{"compound": "monoclinic Sn3Zr2S3Se7", "space_group": "#8", "system": "atomically thin sheet, thickness of 2 layers", "method": "LDA", "remark": "doubtful", "vacuum work function [eV]": 6.21}